Simulation summary

| Compound | Space group | Functional | Remark | ΔE_f [eV atom⁻¹] |
|---|---|---|---|---|
| HfRh₂Cu | Fm-3m | HSE06 | - | -0.77 |
| ScIr₂Ga | Fm-3m | RPA@PBEsol | doubtful: it includes the strain energy of another functional's geometry | -0.84 |
| Mg₂PtSi | P6₃/mmc | PBEsol | - | -0.64 |
| ZrPt₂S₅Se | Cm | r2SCAN | doubtful: it includes the strain energy of another functional's geometry | -0.83 |
| Pt₂CuAl | P4/mmm | PBEsol | - | -0.71 |
| MoAu | P2₁/m | RPA@r2SCAN | - | 0.20 |
| In5Ga2As3Sb4 | R3m | r2SCAN+SOC | doubtful: it includes the strain energy of another functional's geometry | -0.26 |
| WCoIrRh | I-4m2 | PBEsol | - | -0.20 |
| MoCu₄Al₃ | P4/mmm | LDA | - | -0.09 |
| Pd₂B | I4/mcm | RPA@PBEsol | doubtful: it includes the strain energy of another functional's geometry | -0.10 |
| Pt₆InGe | P4/mmm | SevenNet-0 (machine-learned potential) | - | -0.34 |
| Sn2PtS3Se3 | Cm | LDA | doubtful: it relaxed to a cell whose proportions differ from the given one's by over 8% | -0.51 |
| ScTiN | P-6m2 | r2SCAN+D3(BJ)-ATM | - | -1.32 |
| Ag₂CdSiSe₂Te₂ | Fmm2 | PET-MAD-S 1.6 (machine-learned potential) | - | -0.32 |
| HfV₅ | P-3m1 | HSE06 | - | 0.14 |
| CdSnBi₂ | I-42d | MS-B86bl | - | 0.07 |
| LaOs₂Al₂B | P4/mmm | PBEsol | - | -0.50 |
| Lu₂Sc₂N₂O₃ | Cm | OFR2 | doubtful: it includes the strain energy of another functional's geometry | -2.74 |
| Zr6Zn2AlIn3 | I4mm | LDA | doubtful: it includes the strain energy of another functional's geometry | -0.35 |
| LaAg₃Zn₂ | P6/mmm | BEEF-vdW | - | -0.21 |
| Rb₂SiGeH₆ | Pm | PBEsol | - | -0.15 |
| SrSnSeO₆ | P312 | PBEsol+D3(BJ) | - | -1.58 |
| Hf4Te3Se | C2 | RPA@r2SCAN | - | -0.82 |
| Sc₂MnRu₂Sn | P-3m1 | PBEsol | - | -0.37 |